r²SCAN predicts that NiIr3AlSi3 (R3) has a computed bandgap of 0.00 eV. HSE06+D3 predicts that Bi2NbO5Cl (Cm) has a computed bandgap of 3.18 eV.